Computed values

Compound; Case; Functional; Remark; ¹⁷⁷Hf Fermi contact hyperfine interaction [MHz]; ¹⁷⁷Hf anisotropic hyperfine parameter b (A∥ = a + 2b) [MHz]
monoclinic HfO2; nearest-neighbor Si_Hf–Sr_Hf pair, charge -1, spin 1/2, about C1 symmetry, nucleus: Hf with 7 O at 1.99 to 2.27 Å, 2.16 Å from the atom with the most spin; HSE06; "this charge is never the stable one; the isotropic part lacks core polarization"; -19.6; -0.78